Relaxed structures from a DFT study of Ir on Pd's site at the 1/2⟨110⟩ edge dislocation in Pd (Fm-3m)

They can include metastable forms and reference structures, such as a clean host or a free molecule. Learned potentials proposed many of the starting structures, and made any amorphous part.

The defect in the dipole's cell (IrPd743), relaxed in PBEsol with the first 502 atoms held:
744
Lattice="42.7653 0 0 0.0709 26.8455 2.3746 0 0 9.4982" pbc="T T T"
Pd 19.952 1.072 0.744
Pd 17.099 1.223 0.717
Pd 2.759 1.301 0.702
Pd 5.615 1.403 0.681
Pd 8.49 1.445 0.675
Pd 11.375 1.429 0.677
Pd 14.242 1.353 0.69
Pd 17.703 7.836 0.699
Pd 22.799 0.926 0.769
Pd 15.075 7.994 0.783
Pd 4.701 8.055 0.832
Pd 12.482 8.064 0.921
Pd 9.889 8.043 1.013
Pd 7.291 8.064 0.969
Pd 15.761 3.484 1.424
Pd 4.111 3.552 1.403
Pd 7.01 3.616 1.367
Pd 9.948 3.619 1.358
Pd 12.875 3.589 1.381
Pd 21.464 3.19 1.493
Pd 18.623 3.336 1.463
Pd 21.853 9.876 1.502
Pd 19.187 10.027 1.525
Pd 24.655 16.544 1.531
Pd 27.312 16.476 1.466
Pd 16.535 10.191 1.566
Pd 3.267 10.27 1.586
Pd 5.924 10.349 1.65
Pd 13.882 10.313 1.624
Pd 22.004 16.691 1.582
Pd 40.577 16.795 1.613
Pd 0.483 16.94 1.633
Pd 19.348 16.853 1.617
Pd 16.674 16.993 1.633
Pd 3.171 17.056 1.639
Pd 5.872 17.128 1.643
Pd 11.281 17.143 1.644
Pd 13.982 17.092 1.639
Pd 8.577 17.154 1.645
Pd 11.226 10.348 1.686
Pd 8.577 10.352 1.699
Pd 8.475 5.786 1.98
Pd 11.438 5.781 2
Pd 14.426 5.729 2.107
Pd 5.493 5.775 2.059
Pd 28.671 18.769 2.139
Pd 31.27 18.771 2.126
Pd 20.17 5.457 2.229
Pd 17.334 5.599 2.187
Pd 2.546 5.68 2.16
Pd 33.861 18.747 2.239
Pd 22.97 5.331 2.259
Pd 23.247 12.076 2.317
Pd 20.579 12.222 2.337
Pd 26.081 18.765 2.265
Pd 4.317 26.004 2.342
Pd 12.827 26.043 2.337
Pd 7.152 26.075 2.332
Pd 9.99 26.089 2.332
Pd 17.918 12.384 2.362
Pd 1.894 12.47 2.375
Pd 15.253 12.525 2.39
Pd 4.564 12.58 2.404
Pd 7.238 12.622 2.434
Pd 9.909 12.623 2.443
Pd 12.581 12.602 2.422
Pd 36.459 18.837 2.372
Pd 23.479 18.884 2.389
Pd 20.831 19.043 2.447
Pd 39.099 18.989 2.442
Pd 4.473 19.346 2.444
Pd 15.414 19.299 2.449
Pd 7.209 19.397 2.438
Pd 9.945 19.406 2.438
Pd 12.681 19.374 2.441
Pd 27.077 25.413 2.45
Pd 24.215 25.512 2.43
Pd 21.361 25.654 2.402
Pd 41.402 25.748 2.385
Pd 18.509 25.806 2.376
Pd 1.48 25.888 2.362
Pd 15.665 25.943 2.352
Pd 41.786 19.131 2.461
Pd 18.136 19.185 2.457
Pd 1.74 19.254 2.455
Pd 9.933 1.444 3.05
Pd 21.734 7.62 3.048
Pd 21.376 0.997 3.132
Pd 18.526 1.148 3.105
Pd 1.333 1.235 3.09
Pd 15.671 1.293 3.078
Pd 4.186 1.359 3.065
Pd 7.05 1.432 3.051
Pd 12.811 1.399 3.056
Pd 19.036 7.759 3.056
Pd 16.382 7.917 3.107
Pd 3.401 8 3.143
Pd 24.613 14.282 3.111
Pd 21.947 14.417 3.14
Pd 24.219 0.863 3.154
Pd 13.777 8.047 3.224
Pd 19.286 14.579 3.166
Pd 0.533 14.671 3.181
Pd 16.62 14.729 3.186
Pd 3.207 14.797 3.197
Pd 13.942 14.833 3.203
Pd 5.89 14.87 3.212
Pd 8.575 14.893 3.223
Pd 11.259 14.882 3.219
Pd 3.027 21.535 3.233
Pd 16.91 21.475 3.249
Pd 5.805 21.612 3.218
Pd 8.577 21.646 3.212
Pd 11.348 21.633 3.215
Pd 14.124 21.575 3.226
Pd 5.997 8.076 3.279
Pd 22.554 21.204 3.323
Pd 37.345 21.156 3.336
Pd 19.713 21.346 3.279
Pd 40.196 21.293 3.289
Pd 0.238 21.423 3.258
Pd 8.589 8.047 3.383
Pd 11.187 8.053 3.356
Pd 25.473 21.079 3.41
Pd 34.409 21.052 3.43
Pd 28.462 21.038 3.511
Pd 31.424 21.034 3.52
Pd 8.476 3.621 3.733
Pd 11.417 3.611 3.74
Pd 17.194 3.412 3.819
Pd 2.674 3.493 3.799
Pd 14.322 3.546 3.776
Pd 5.555 3.595 3.758
Pd 22.878 3.124 3.88
Pd 20.046 3.261 3.853
Pd 23.193 9.812 3.871
Pd 20.518 9.949 3.886
Pd 17.86 10.109 3.918
Pd 1.941 10.2 3.935
Pd 25.983 16.498 3.874
Pd 23.329 16.611 3.933
Pd 4.595 10.321 3.991
Pd 12.553 10.34 4.032
Pd 15.209 10.262 3.968
Pd 20.678 16.774 3.976
Pd 18.014 16.927 4.001
Pd 41.91 16.87 4
Pd 1.825 17.003 4.012
Pd 15.33 17.049 4.011
Pd 4.52 17.098 4.015
Pd 7.224 17.146 4.019
Pd 12.632 17.124 4.016
Pd 9.929 17.153 4.02
Pd 21.264 23.466 4.046
Pd 18.42 23.614 4.015
Pd 41.49 23.557 4.024
Pd 1.553 23.69 3.998
Pd 15.594 23.741 3.99
Pd 4.367 23.796 3.978
Pd 12.782 23.831 3.973
Pd 7.174 23.86 3.968
Pd 9.977 23.872 3.967
Pd 9.901 10.349 4.076
Pd 7.252 10.355 4.055
Pd 27.017 23.224 4.127
Pd 29.948 23.201 4.147
Pd 32.884 23.208 4.133
Pd 24.128 23.321 4.086
Pd 35.778 23.281 4.095
Pd 38.644 23.414 4.054
Pd 6.989 5.788 4.382
Pd 9.954 5.783 4.352
Pd 12.933 5.767 4.423
Pd 4.006 5.738 4.491
Pd 15.892 5.67 4.529
Pd 29.97 18.778 4.488
Pd 32.567 18.753 4.546
Pd 21.572 5.391 4.62
Pd 18.758 5.527 4.585
Pd 27.376 18.756 4.569
Pd 21.912 12.145 4.7
Pd 19.249 12.303 4.723
Pd 24.784 18.811 4.709
Pd 35.158 18.776 4.685
Pd 42.824 25.82 4.747
Pd 17.086 25.878 4.738
Pd 2.899 25.951 4.726
Pd 5.735 26.046 4.71
Pd 14.246 25.999 4.718
Pd 8.571 26.089 4.706
Pd 11.409 26.073 4.708
Pd 3.228 12.533 4.763
Pd 16.587 12.46 4.75
Pd 5.901 12.609 4.794
Pd 8.574 12.625 4.817
Pd 11.244 12.617 4.81
Pd 13.917 12.572 4.78
Pd 37.772 18.913 4.79
Pd 22.162 18.965 4.8
Pd 19.489 19.117 4.83
Pd 40.437 19.062 4.831
Pd 0.378 19.195 4.834
Pd 16.778 19.246 4.829
Pd 3.105 19.305 4.824
Pd 14.048 19.342 4.819
Pd 5.841 19.377 4.815
Pd 8.577 19.406 4.812
Pd 11.313 19.395 4.813
Pd 25.645 25.455 4.817
Pd 22.787 25.58 4.791
Pd 19.934 25.73 4.764
Pd 5.615 1.403 5.43
Pd 8.49 1.445 5.424
Pd 11.375 1.429 5.426
Pd 14.242 1.353 5.44
Pd 20.381 7.686 5.423
Pd 17.703 7.836 5.448
Pd 22.799 0.926 5.518
Pd 19.952 1.072 5.493
Pd 17.099 1.223 5.466
Pd 2.759 1.301 5.452
Pd 15.075 7.994 5.532
Pd 23.279 14.343 5.501
Pd 20.617 14.498 5.528
Pd 4.701 8.055 5.581
Pd 1.869 14.739 5.564
Pd 17.954 14.658 5.551
Pd 4.548 14.841 5.579
Pd 15.282 14.788 5.569
Pd 7.233 14.886 5.593
Pd 9.917 14.891 5.597
Pd 12.601 14.864 5.586
Pd 18.308 21.413 5.638
Pd 41.603 21.359 5.647
Pd 1.634 21.482 5.619
Pd 15.515 21.529 5.611
Pd 4.417 21.579 5.599
Pd 7.191 21.635 5.588
Pd 9.963 21.645 5.587
Pd 12.735 21.609 5.594
Pd 7.291 8.064 5.718
Pd 12.482 8.064 5.67
Pd 24 21.135 5.733
Pd 35.89 21.095 5.75
Pd 38.778 21.224 5.683
Pd 21.126 21.276 5.673
Pd 9.889 8.043 5.763
Pd 26.969 21.048 5.843
Pd 29.944 21.037 5.902
Pd 32.912 21.034 5.86
Pd 7.01 3.616 6.116
Pd 9.948 3.619 6.107
Pd 12.875 3.589 6.13
Pd 21.464 3.19 6.242
Pd 18.623 3.336 6.212
Pd 15.761 3.484 6.173
Pd 4.111 3.552 6.153
Pd 27.312 16.476 6.215
Pd 21.853 9.876 6.251
Pd 19.187 10.027 6.274
Pd 16.535 10.191 6.316
Pd 3.267 10.27 6.336
Pd 24.655 16.544 6.28
Pd 22.004 16.691 6.331
Pd 5.771 23.834 6.346
Pd 8.575 23.873 6.341
Pd 11.379 23.858 6.343
Pd 5.924 10.349 6.399
Pd 11.226 10.348 6.435
Pd 13.882 10.313 6.373
Pd 8.577 10.352 6.448
Pd 40.577 16.795 6.362
Pd 0.483 16.94 6.382
Pd 19.348 16.853 6.366
Pd 16.674 16.993 6.382
Pd 3.171 17.056 6.388
Pd 5.872 17.128 6.392
Pd 11.281 17.143 6.393
Pd 13.982 17.092 6.388
Pd 8.577 17.154 6.395
Pd 37.213 23.344 6.448
Pd 22.693 23.391 6.439
Pd 19.839 23.541 6.404
Pd 40.069 23.486 6.413
Pd 0.141 23.626 6.385
Pd 2.961 23.748 6.362
Pd 17.005 23.681 6.376
Pd 14.187 23.792 6.355
Pd 28.478 23.206 6.516
Pd 31.42 23.2 6.519
Pd 34.336 23.234 6.49
Pd 25.568 23.262 6.482
Pd 8.475 5.786 6.729
Pd 11.438 5.781 6.749
Pd 5.493 5.775 6.808
Pd 17.334 5.599 6.937
Pd 2.546 5.68 6.909
Pd 14.426 5.729 6.856
Pd 28.671 18.769 6.888
Pd 31.27 18.771 6.875
Pd 22.97 5.331 7.008
Pd 20.17 5.457 6.978
Pd 33.861 18.747 6.988
Pd 26.081 18.765 7.015
Pd 23.247 12.076 7.066
Pd 20.579 12.222 7.086
Pd 17.918 12.384 7.111
Pd 1.894 12.47 7.124
Pd 15.253 12.525 7.139
Pd 36.459 18.837 7.121
Pd 23.479 18.884 7.138
Pd 41.402 25.748 7.134
Pd 18.509 25.806 7.125
Pd 1.48 25.888 7.111
Pd 15.665 25.943 7.102
Pd 4.317 26.004 7.091
Pd 12.827 26.043 7.086
Pd 7.152 26.075 7.082
Pd 9.99 26.089 7.081
Pd 4.564 12.58 7.153
Pd 7.238 12.622 7.183
Pd 9.909 12.623 7.192
Pd 12.581 12.602 7.171
Pd 20.831 19.043 7.196
Pd 39.099 18.989 7.191
Pd 41.786 19.131 7.21
Pd 18.136 19.185 7.206
Pd 1.74 19.254 7.204
Pd 4.473 19.346 7.193
Pd 15.414 19.299 7.198
Pd 7.209 19.397 7.187
Pd 9.945 19.406 7.187
Pd 12.681 19.374 7.19
Pd 27.077 25.413 7.199
Pd 24.215 25.512 7.179
Pd 21.361 25.654 7.152
Pd 1.333 1.235 7.839
Pd 15.671 1.293 7.827
Pd 4.186 1.359 7.814
Pd 7.05 1.432 7.799
Pd 9.933 1.444 7.799
Pd 12.811 1.399 7.805
Pd 21.734 7.62 7.797
Pd 19.036 7.759 7.804
Pd 24.219 0.863 7.903
Pd 21.376 0.997 7.88
Pd 18.526 1.148 7.854
Pd 16.382 7.917 7.856
Pd 3.401 8 7.892
Pd 24.613 14.282 7.861
Pd 21.947 14.417 7.889
Pd 19.286 14.579 7.915
Pd 0.533 14.671 7.93
Pd 16.62 14.729 7.935
Pd 3.207 14.797 7.946
Pd 13.777 8.047 7.973
Pd 5.997 8.076 8.028
Pd 13.942 14.833 7.953
Pd 5.89 14.87 7.961
Pd 8.575 14.893 7.972
Pd 11.259 14.883 7.968
Pd 19.713 21.346 8.029
Pd 40.196 21.293 8.038
Pd 0.238 21.423 8.007
Pd 3.027 21.535 7.982
Pd 16.91 21.475 7.998
Pd 5.805 21.612 7.967
Pd 8.577 21.646 7.961
Pd 11.348 21.633 7.964
Pd 14.124 21.575 7.975
Pd 8.589 8.047 8.132
Pd 11.187 8.053 8.105
Pd 22.554 21.204 8.073
Pd 37.345 21.156 8.085
Pd 25.473 21.079 8.159
Pd 34.409 21.052 8.179
Pd 28.462 21.038 8.261
Pd 31.423 21.034 8.269
Pd 2.674 3.493 8.548
Pd 14.322 3.546 8.525
Pd 5.555 3.595 8.507
Pd 8.476 3.621 8.482
Pd 11.417 3.611 8.489
Pd 22.878 3.124 8.629
Pd 20.046 3.261 8.602
Pd 17.194 3.412 8.568
Pd 23.193 9.812 8.62
Pd 20.518 9.949 8.635
Pd 25.983 16.498 8.622
Pd 17.86 10.109 8.667
Pd 1.941 10.2 8.684
Pd 4.595 10.321 8.74
Pd 15.209 10.262 8.717
Pd 23.329 16.611 8.682
Pd 20.678 16.774 8.725
Pd 18.014 16.927 8.75
Pd 41.91 16.87 8.749
Pd 1.553 23.69 8.748
Pd 15.594 23.741 8.739
Pd 4.367 23.796 8.727
Pd 12.782 23.831 8.722
Pd 7.174 23.86 8.717
Pd 9.977 23.872 8.716
Pd 9.901 10.349 8.825
Pd 12.553 10.34 8.781
Pd 7.252 10.355 8.804
Pd 1.825 17.003 8.761
Pd 15.33 17.049 8.76
Pd 4.52 17.098 8.764
Pd 7.224 17.146 8.768
Pd 12.632 17.124 8.765
Pd 9.929 17.153 8.769
Pd 24.128 23.321 8.835
Pd 35.778 23.281 8.844
Pd 38.644 23.414 8.804
Pd 21.264 23.466 8.795
Pd 18.42 23.614 8.764
Pd 41.49 23.557 8.773
Pd 27.017 23.224 8.877
Pd 29.948 23.201 8.896
Pd 32.884 23.208 8.882
Pd 6.989 5.788 9.131
Pd 9.954 5.783 9.101
Pd 4.006 5.738 9.24
Pd 12.933 5.767 9.172
Pd 29.97 18.778 9.237
Pd 18.758 5.527 9.334
Pd 15.892 5.67 9.278
Pd 27.376 18.756 9.318
Pd 32.567 18.753 9.295
Pd 21.572 5.391 9.368
Pd 21.912 12.145 9.449
Pd 35.158 18.776 9.434
Pd 19.249 12.303 9.472
Pd 3.228 12.533 9.512
Pd 16.587 12.46 9.499
Pd 5.901 12.609 9.543
Pd 13.917 12.572 9.529
Pd 24.784 18.811 9.458
Pd 37.772 18.913 9.539
Pd 22.162 18.965 9.549
Pd 22.787 25.58 9.54
Pd 19.934 25.73 9.513
Pd 42.824 25.82 9.496
Pd 17.086 25.878 9.487
Pd 2.899 25.951 9.474
Pd 5.735 26.046 9.459
Pd 14.246 25.999 9.467
Pd 8.571 26.089 9.455
Pd 11.409 26.073 9.457
Pd 8.574 12.625 9.566
Pd 11.244 12.617 9.559
Pd 19.489 19.117 9.579
Pd 40.437 19.062 9.58
Pd 0.378 19.195 9.583
Pd 16.778 19.246 9.578
Pd 3.105 19.305 9.573
Pd 14.048 19.342 9.568
Pd 5.841 19.377 9.564
Pd 8.577 19.406 9.561
Pd 11.313 19.395 9.562
Pd 25.645 25.455 9.565
Pd 20.381 7.686 10.172
Pd 23.279 14.343 10.25
Pd 20.617 14.498 10.277
Pd 1.869 14.739 10.313
Pd 17.954 14.658 10.3
Pd 4.548 14.841 10.328
Pd 15.282 14.788 10.318
Pd 7.233 14.886 10.342
Pd 9.917 14.891 10.346
Pd 12.601 14.864 10.335
Pd 4.417 21.579 10.348
Pd 7.191 21.635 10.337
Pd 9.963 21.645 10.336
Pd 12.735 21.609 10.343
Pd 38.778 21.224 10.432
Pd 21.126 21.276 10.422
Pd 18.308 21.413 10.386
Pd 41.603 21.359 10.396
Pd 1.634 21.482 10.368
Pd 15.515 21.529 10.36
Pd 24 21.135 10.482
Pd 35.89 21.095 10.499
Pd 26.969 21.048 10.592
Pd 32.912 21.034 10.609
Pd 29.944 21.037 10.651
Pd 0.141 23.626 11.134
Pd 2.961 23.748 11.111
Pd 17.005 23.681 11.125
Pd 5.771 23.834 11.095
Pd 14.187 23.792 11.104
Pd 8.575 23.873 11.09
Pd 11.379 23.858 11.092
Pd 34.336 23.234 11.239
Pd 25.568 23.262 11.231
Pd 37.213 23.344 11.197
Pd 22.693 23.391 11.188
Pd 19.839 23.541 11.153
Pd 40.069 23.486 11.162
Pd 28.478 23.206 11.265
Pd 31.42 23.2 11.267
Pd 42.673 1.164 0.729
Pd 28.566 7.421 0.69
Pd 31.309 7.415 0.69
Pd 34.034 7.449 0.687
Pd 25.828 7.469 0.686
Pd 36.757 7.525 0.679
Pd 23.096 7.559 0.677
Pd 2.09 7.926 0.721
Pd 28.477 0.742 0.797
Pd 31.314 0.732 0.796
Pd 25.639 0.81 0.789
Pd 34.15 0.782 0.789
Pd 36.986 0.883 0.774
Pd 39.826 1.018 0.753
Pd 1.243 3.424 1.444
Pd 29.907 2.946 1.538
Pd 27.101 2.982 1.533
Pd 32.708 2.964 1.527
Pd 35.515 3.033 1.516
Pd 24.289 3.066 1.517
Pd 38.328 3.144 1.504
Pd 41.159 3.28 1.477
Pd 27.238 9.69 1.485
Pd 29.942 9.666 1.481
Pd 32.646 9.677 1.489
Pd 35.35 9.729 1.493
Pd 24.539 9.759 1.492
Pd 38.043 9.831 1.491
Pd 40.72 9.967 1.504
Pd 0.615 10.121 1.537
Pd 35.27 16.508 1.518
Pd 37.922 16.638 1.573
Pd 39.64 5.412 2.243
Pd 42.452 5.544 2.211
Pd 25.756 5.236 2.28
Pd 28.532 5.184 2.29
Pd 31.304 5.179 2.289
Pd 34.073 5.21 2.271
Pd 36.85 5.298 2.265
Pd 28.609 11.935 2.282
Pd 31.292 11.93 2.281
Pd 33.978 11.946 2.301
Pd 25.926 11.977 2.299
Pd 36.661 12.037 2.308
Pd 39.333 12.166 2.323
Pd 41.997 12.319 2.347
Pd 35.701 25.474 2.435
Pd 38.554 25.602 2.409
Pd 29.957 25.374 2.453
Pd 32.839 25.394 2.451
Pd 38.13 7.58 3.048
Pd 40.847 7.706 3.044
Pd 38.405 0.948 3.139
Pd 41.249 1.091 3.115
Pd 27.195 7.44 3.064
Pd 29.932 7.415 3.065
Pd 32.676 7.428 3.08
Pd 24.46 7.509 3.056
Pd 35.391 7.481 3.075
Pd 0.766 7.849 3.065
Pd 27.286 14.213 3.079
Pd 29.957 14.196 3.06
Pd 32.629 14.197 3.072
Pd 35.302 14.247 3.103
Pd 37.972 14.366 3.131
Pd 29.896 0.73 3.172
Pd 27.058 0.769 3.169
Pd 32.731 0.753 3.168
Pd 35.568 0.829 3.157
Pd 40.634 14.518 3.158
Pd 42.581 3.352 3.836
Pd 28.639 16.47 3.814
Pd 31.288 16.466 3.807
Pd 25.696 3.018 3.9
Pd 28.505 2.958 3.91
Pd 31.314 2.96 3.912
Pd 34.11 2.996 3.9
Pd 36.913 3.094 3.889
Pd 39.741 3.21 3.864
Pd 25.887 9.718 3.863
Pd 28.588 9.674 3.857
Pd 31.287 9.673 3.854
Pd 33.998 9.678 3.875
Pd 36.704 9.78 3.862
Pd 39.386 9.897 3.87
Pd 42.053 10.043 3.893
Pd 33.941 16.475 3.86
Pd 36.597 16.564 3.922
Pd 39.249 16.717 3.969
Pd 24.364 5.279 4.645
Pd 38.243 5.351 4.63
Pd 41.042 5.478 4.603
Pd 1.108 5.613 4.564
Pd 27.145 5.205 4.661
Pd 29.919 5.175 4.666
Pd 32.7 5.21 4.667
Pd 35.449 5.268 4.655
Pd 29.949 11.929 4.654
Pd 32.635 11.933 4.662
Pd 24.585 12.019 4.683
Pd 27.266 11.95 4.665
Pd 35.32 11.984 4.676
Pd 37.999 12.096 4.689
Pd 40.666 12.241 4.709
Pd 0.562 12.397 4.736
Pd 28.514 25.385 4.827
Pd 31.4 25.377 4.828
Pd 34.272 25.426 4.821
Pd 37.128 25.534 4.797
Pd 39.979 25.673 4.771
Pd 28.572 7.421 5.439
Pd 31.318 7.417 5.438
Ir 34.033 7.45 5.437
Pd 25.826 7.469 5.435
Pd 36.747 7.524 5.428
Pd 23.094 7.56 5.426
Pd 39.484 7.639 5.418
Pd 42.196 7.775 5.423
Pd 28.622 14.201 5.44
Pd 31.292 14.192 5.438
Pd 28.476 0.742 5.545
Pd 31.314 0.735 5.544
Pd 25.639 0.809 5.537
Pd 34.15 0.785 5.538
Pd 36.986 0.885 5.522
Pd 39.827 1.017 5.501
Pd 42.674 1.163 5.477
Pd 2.091 7.926 5.47
Pd 25.949 14.238 5.47
Pd 33.966 14.214 5.462
Pd 36.638 14.297 5.493
Pd 39.303 14.44 5.519
Pd 41.965 14.596 5.545
Pd 38.333 3.143 6.249
Pd 41.161 3.279 6.225
Pd 1.243 3.424 6.193
Pd 27.239 9.689 6.235
Pd 29.942 9.665 6.231
Pd 32.654 9.66 6.23
Pd 35.341 9.711 6.234
Pd 24.539 9.759 6.242
Pd 38.042 9.829 6.24
Pd 29.964 16.47 6.176
Pd 32.613 16.464 6.203
Pd 29.903 2.945 6.285
Pd 27.099 2.981 6.281
Pd 32.707 2.967 6.281
Pd 35.515 3.036 6.269
Pd 24.289 3.066 6.266
Pd 40.72 9.966 6.254
Pd 0.615 10.121 6.287
Pd 35.27 16.507 6.267
Pd 37.922 16.638 6.322
Pd 25.755 5.236 7.029
Pd 28.529 5.182 7.039
Pd 31.294 5.171 7.041
Pd 34.074 5.232 7.016
Pd 36.861 5.29 7.018
Pd 39.643 5.411 6.992
Pd 42.453 5.544 6.96
Pd 28.611 11.934 7.032
Pd 31.297 11.918 7.029
Pd 25.926 11.977 7.048
Pd 33.978 11.951 7.044
Pd 36.656 12.025 7.055
Pd 39.33 12.165 7.072
Pd 41.996 12.319 7.097
Pd 29.957 25.375 7.203
Pd 32.839 25.395 7.2
Pd 35.701 25.475 7.184
Pd 38.554 25.602 7.158
Pd 27.195 7.439 7.811
Pd 29.932 7.412 7.813
Pd 32.676 7.426 7.794
Pd 24.46 7.509 7.805
Pd 35.392 7.48 7.79
Pd 38.131 7.577 7.796
Pd 40.847 7.704 7.79
Pd 0.766 7.849 7.815
Pd 27.287 14.213 7.828
Pd 29.958 14.195 7.809
Pd 32.628 14.197 7.821
Pd 29.894 0.729 7.92
Pd 27.057 0.769 7.918
Pd 32.733 0.753 7.918
Pd 35.567 0.829 7.907
Pd 38.406 0.947 7.887
Pd 41.249 1.09 7.865
Pd 35.303 14.245 7.852
Pd 37.971 14.365 7.88
Pd 40.633 14.518 7.906
Pd 25.696 3.018 8.65
Pd 34.111 3.001 8.642
Pd 36.924 3.083 8.636
Pd 39.744 3.21 8.614
Pd 42.581 3.352 8.585
Pd 25.888 9.718 8.612
Pd 28.591 9.672 8.607
Pd 31.296 9.664 8.608
Pd 33.999 9.701 8.619
Pd 36.696 9.772 8.615
Pd 39.383 9.895 8.619
Pd 42.052 10.042 8.642
Pd 28.639 16.471 8.563
Pd 31.288 16.467 8.556
Pd 33.941 16.475 8.608
Pd 31.304 2.947 8.658
Pd 28.503 2.957 8.66
Pd 36.597 16.564 8.671
Pd 39.249 16.717 8.719
Pd 1.108 5.613 9.313
Pd 27.144 5.204 9.41
Pd 29.916 5.174 9.416
Pd 32.687 5.189 9.405
Pd 35.463 5.25 9.394
Pd 24.364 5.279 9.395
Pd 38.245 5.351 9.381
Pd 41.043 5.477 9.352
Pd 27.268 11.949 9.413
Pd 29.952 11.927 9.402
Pd 32.636 11.937 9.413
Pd 24.586 12.019 9.431
Pd 35.32 11.988 9.428
Pd 37.996 12.095 9.437
Pd 40.664 12.241 9.458
Pd 0.562 12.397 9.485
Pd 37.127 25.535 9.546
Pd 39.979 25.673 9.52
Pd 28.514 25.385 9.577
Pd 31.401 25.378 9.576
Pd 34.272 25.428 9.568
Pd 39.489 7.639 10.167
Pd 42.194 7.775 10.173
Pd 25.95 14.238 10.218
Pd 28.623 14.2 10.189
Pd 31.293 14.195 10.186
Pd 33.966 14.216 10.211
Pd 36.638 14.3 10.241
Pd 39.303 14.44 10.268
Pd 41.965 14.596 10.293
Pd 29.963 16.471 10.925
Pd 32.613 16.465 10.952
